Simulation summary

Ta3Si5Ge (#5) was studied in GGA-PBE (remark: doubtful: it includes the strain energy of another functional's geometry), where its ΔE_mix vs. P6222 TaSi2 and P6222 TaGe2 equals 13.08 meV atom⁻¹.